Computed values

When L10 NiPd in P4/mmm is calculated with PBEsol+DMFT, the maximum PM-phase persistent d-shell moment is 0.852 μ_B, the maximum short-time (τ = 0) d-shell moment is 1.065 μ_B and the quasiparticle mass enhancement 1/Z is 8.124.